PtCoNi6 (space group R-3m) was studied in LDA (VWN), where its magnetic moment equals 0.6 μB per atom.
Within DFT-r2SCAN, cubic double perovskite Pb2CoTeO6 (remark: not the ground state) is found to have a magnetic moment of 0.3 μB per atom.
Within DFT-PBE, monoclinic TaVS5 (tantalum vanadium sulfide) (space group Pm, No. 6) is found to have a magnetic moment of 0.0 μB per atom.
triclinic Li2NiW2O8 (lithium nickel tungsten oxide) (space group P-1, No. 2) was studied in DFT-HSE06, where its magnetic moment equals 0.2 μB per atom.